Computed values

We ran r²SCAN + harmonic transition-state theory on an O₂Si≡Si• centre near the SiO₂/Si(110) interface (1.4 Å into the amorphous SiO2 from interface 1, total charge 0, reaction: Si• + HCl → Si-Cl + H) (remark: one path at one site in one model; only H's modes are counted, with one too many at the saddle; no tunnelling; not checked against measurements) and found that its KIE (kH/kD) of the forward reaction at 125 °C is 2.2, its KIE (kH/kD) of the forward reaction at 400 °C is 1.4, its hydrogen/deuterium rate ratio of the back reaction at 125 °C is 0.9 and its hydrogen/deuterium rate ratio of the back reaction at 400 °C is 0.9.
When SiCl4 adsorbed on amorphous Si3N4 with 4.3 NH2 and 4.3 NH per nm² (1.16 nm² cell) is calculated with optB88-vdW//r²SCAN+rVV10 (remark: not checked against measurements; includes a surface proton's move; one patch of a glass that a learned potential made; the slab has a lower form), the energy of molecular adsorption, with negative values meaning bound is -1.16 eV.